With ωB97M-V//r²SCAN+rVV10, we obtain for trisilylamine adsorbed on bare In0.5Ga0.5As(110) (coverage 0.69 per nm², intact) (remark: the same calculation in r2SCAN+rVV10 missed its lab check; the alloy is an ordered stand-in) an adsorption energy (negative if bound) of -0.85 eV.
Calculations on CH₃C(CH₂)CH₃ adsorbed on the N-precovered (7.2 nm⁻²), Si-terminated (112) surface of tetragonal WSi₂ (in-plane cell area 1.24 nm²) with r²SCAN+rVV10//rev-vdW-DF2 (remark: the same calculation in rev-vdW-DF2 missed its lab check on clean surfaces; the surface itself rearranges) yield an adsorption energy E_ads (negative = bound) of -1.30 eV and a change in adsorption energy relative to the clean surface (positive = weaker binding) of 0.12 eV.
With RPBE//rev-vdW-DF2, we obtain for O₃ on Ru(101̄5) with preadsorbed ethylbenzene (1.8 molecules/nm²) (1.69 nm² cell, PhEt: ethylbenzene) (remark: the same calculation in rev-vdW-DF2 missed its lab check on clean surfaces; includes a transfer of charge that depends on the cell, and is probably overstated; an adsorbed state may be short-lived; only a state on top of the layer, and a chemisorbed one may have been missed; it may split as it lands) an adsorption energy E_ads (negative = bound) of -0.67 eV.
With rev-vdW-DF2, we obtain for Ir(MeCp)(cod) adsorbed on Ir(111) precovered with 3.7 N per nm² (1.61 nm² cell, cod: 1,5-cyclooctadiene) (remark: this method missed its lab check on clean surfaces) an adsorption energy E_ads (negative = bound) of -1.35 eV and a change in adsorption energy relative to the clean surface (positive = weaker binding) of -0.05 eV.
With r²SCAN+rVV10, we obtain for GaMe3 adsorbed on bare zinc-blende ZnS(110) (intact molecule, surface coverage 0.82 nm^-2) (remark: this method missed its lab check) an adsorption energy (negative if bound) of -1.01 eV.
Calculations on an atom of chlorine bound to the silicon-terminated (101̄2) face of NbSi₂ already covered with 13.7 fluorine atoms per square nanometer (in-plane cell area 1.53 nm²) with optB88-vdW//rev-vdW-DF2 (remark: the same calculation in rev-vdW-DF2 missed its lab check on clean surfaces; the surface itself rearranges; may include a further rebuilding of the surface) yield an adsorption energy E_ads (negative = bound) of -3.21 eV and a change in adsorption energy relative to the clean surface (positive = weaker binding) of 0.46 eV.
Calculations on SiH₄ adsorbed on the Si-terminated (011) surface of MnP-type RhSi (axes b < a < c) with 8.8 Cl per nm² adsorbed beforehand (in-plane cell area 1.58 nm²) with optB88-vdW//rev-vdW-DF2 (remark: the same calculation in rev-vdW-DF2 missed its lab check on clean surfaces) yield an adsorption energy E_ads (negative = bound) of -0.27 eV.
With rev-vdW-DF2, we obtain for CoCp2 adsorbed on bare RuAl(110) (intact molecule, surface coverage 1.00 nm^-2) (remark: the same calculation in r2SCAN+rVV10 missed its lab check; partly dissociated, with a bond stretched by over 18%; at best metastable, as a reacted form is lower in r2SCAN+rVV10) an adsorption energy (negative if bound) of -2.52 eV.
Calculations on O₂ on the 2×1 Ge(100) surface, each dimer half SH- and half H-terminated, with the SH ends all on one side of the row (intact molecule, surface coverage 0.78 nm^-2) with r²SCAN+rVV10 (remark: not checked against measurements; at best metastable, as a reacted form is lower in r2SCAN+rVV10) yield an adsorption energy (negative if bound) of -0.11 eV.
With RPBE-D3//r²SCAN+rVV10, we obtain for H2 adsorbed on α-cristobalite SiO2(101) with 4.9 F per nm² (coverage 0.61 per nm², intact) (remark: not checked against measurements) an adsorption energy (negative if bound) of -0.09 eV.
With RPBE//rev-vdW-DF2, we obtain for MoO₂Br₂ on silicon-terminated tetragonal MoSi₂(112) with a pre-existing CH₃ coverage of 6.5 per nm² (in-plane cell area 1.24 nm²) (remark: the same calculation in rev-vdW-DF2 missed its lab check on clean surfaces; the surface itself rearranges; the layer rearranges into a higher form than its reference, and a lower one may exist; it may split as it lands; the layer has a lower arrangement that the search missed; may include a further rebuilding of the surface) an adsorption energy E_ads (negative = bound) of 1.27 eV.
Calculations on HCOOH adsorbed on Mo(321) precovered with 3.6 N(CH3)2 per nm² (1.11 nm² cell) with r²SCAN+rVV10//rev-vdW-DF2 (remark: the same calculation in rev-vdW-DF2 missed its lab check on clean surfaces) yield an adsorption energy E_ads (negative = bound) of -1.78 eV and a change in adsorption energy relative to the clean surface (positive = weaker binding) of 0.27 eV.
With ωB97M-V//r²SCAN+rVV10, we obtain for ZrCl4 adsorbed on bare diamond(100), with symmetric dimers (2×1) (coverage 0.99 per nm², intact) (remark: the same calculation in r2SCAN+rVV10 missed its lab check; partly dissociated, with a bond stretched by over 18%) an adsorption energy (negative if bound) of -1.89 eV.
Calculations on NH2 adsorbed on fluorinated bixbyite Y2O3(111), with 9.3 F per nm² (coverage 0.52 per nm², intact) with HSE06-D3//r²SCAN+rVV10 (remark: not checked against measurements; one of several forms of this termination) yield an adsorption energy (negative if bound) of -0.77 eV.
Calculations on CF₂ on GaN(0001) with 0.75 Cl per top Ga atom (intact molecule, surface coverage 0.95 nm^-2) with rev-vdW-DF2//r²SCAN+rVV10 (remark: not checked against measurements; the slab has an unscreened polarization field; a bond of the surface opens) yield an adsorption energy (negative if bound) of -0.75 eV.
Calculations on SiH₃Cl on the Si-terminated PtSi(011) surface (axes b < a < c) with a precoverage of 17.7 Pt per nm² (in-plane cell area 1.58 nm²) with r²SCAN+rVV10//rev-vdW-DF2 (remark: the same calculation in rev-vdW-DF2 missed its lab check on clean surfaces; an adsorbed state may be short-lived; it may split as it lands) yield an adsorption energy E_ads (negative = bound) of -0.68 eV.